| Crystal | Space group | System | Method | Remark | Result | experiment |
|---|---|---|---|---|---|---|
| (110)-oriented SSn surface | Pnma, orthorhombic | d_slab = 9.4 Å | PBEsol | - | surface energy 0.45 J/m^2 | - |
| (11-20)-oriented O3-LiMoO2 surface | - | d_slab = 4.1 Å | PBEsol | - | surface energy 1.93 J/m^2 | - |
| Ge2HfTe8Ti | Cm, monoclinic | neutral germanium vacancy (next to 3 Te and 1 Ti), 36-atom supercell, referenced to the pure elements | SevenNet-0 (machine-learned potential) | doubtful: it includes the strain energy of another functional's geometry | defect formation enthalpy ΔH_f 0.54 eV | - |
| rock-salt SnSe | Fm-3m | (001) surface, 15.1 Å film | LDA | doubtful: it includes the strain energy of another functional's geometry | surface energy 0.31 J/m^2 | - |
| (11-20)-oriented HgMgSe2 surface | R3m, rhombohedral | d_slab = 10.7 Å | r2SCAN | - | average nearest-neighbour interatomic distance 2.563 Å; film thickness measured between the outermost atomic centers 9.178 Å; minimum nearest-neighbour distance 2.509 Å | - |
| Se3TaTeW | P3m1, trigonal | neutral interstitial hydrogen atom, simulation box of 24 atoms | rVV10 | - | greatest distance moved by any host atom 0.060 Å | - |
| (001)-oriented B1 AgCl surface | - | d_slab = 10.9 Å | r2SCAN | - | electron affinity χ 4.15 eV | AgCl (Fm-3m): electron affinity 3 eV |
| (11-20)-oriented MgSe2Zn surface | P3m1, trigonal | d_slab = 8.2 Å | PBE | doubtful: it includes the strain energy of another functional's geometry | surface energy 0.32 J/m^2 | - |